DFT results

Crystal; Theory; Lattice constant a [Å]; Lattice constant c [Å]; measured
chalcopyrite AgAlSe2; MS2; 5.961; 10.947; a = 5.968, c = 10.77 Å (chalcopyrite, 298 K)